{"compound": "V2CGe MAX phase", "system": "shear strain of +1.12% between the [1-100] and [11-20] directions", "method": "r²SCAN", "electron-phonon coupling constant λ": 0.484, "electrons' mean free path at 300 K [nm]": 4.561}
{"compound": "Ta3Au", "space_group": "Cmmm", "method": "PBEsol", "electron-phonon coupling constant λ": 0.495, "electrons' mean free path at 300 K [nm]": 5.739}
{"compound": "TiV4W", "space_group": "F-43m", "method": "PBEsol", "remark": "doubtful", "electron-phonon coupling constant λ": 1.159, "electrons' mean free path at 300 K [nm]": 1.458}
{"compound": "Mg3Al", "space_group": "Pm-3m", "method": "r²SCAN", "electron-phonon coupling constant λ": 0.348, "electrons' mean free path at 300 K [nm]": 17.26}
{"compound": "NbW2Mo", "space_group": "Fm-3m", "method": "r²SCAN", "remark": "doubtful: two programs disagree under PBEsol", "electron-phonon coupling constant λ": 0.252}
{"compound": "ordered In0.5Al1.5NAs", "space_group": "P3m1", "system": "under biaxial strain of +1% in the (11-20) plane", "method": "PBEsol", "remark": "doubtful", "electron-phonon coupling constant λ": 0.166, "electrons' mean free path at 300 K [nm]": 20.34}
{"compound": "MAX-phase Ti2CGe", "system": "under biaxial strain of +1.5% in the (10-10) plane", "method": "r²SCAN", "electron-phonon coupling constant λ": 0.392, "electrons' mean free path at 300 K [nm]": 6.786}
{"compound": "TaNb2CN2", "space_group": "Amm2", "method": "r²SCAN", "electron-phonon coupling constant λ": 0.342, "electrons' mean free path at 300 K [nm]": 5.617}
{"compound": "Ti2NbMoN2", "space_group": "Imm2", "system": "lattice fixed to that of Ti2VMoN2", "method": "PBEsol", "electron-phonon coupling constant λ": 0.594, "electrons' mean free path at 300 K [nm]": 2.644}
{"compound": "W7Cu", "space_group": "C2/m", "method": "r²SCAN", "electron-phonon coupling constant λ": 0.296, "electrons' mean free path at 300 K [nm]": 10.57}
{"compound": "MoV5", "space_group": "Cmmm", "method": "r²SCAN", "electron-phonon coupling constant λ": 0.972, "electrons' mean free path at 300 K [nm]": 2.353}
{"compound": "TiVW2N4", "space_group": "Pmm2", "method": "r²SCAN", "electron-phonon coupling constant λ": 0.567, "electrons' mean free path at 300 K [nm]": 5.689}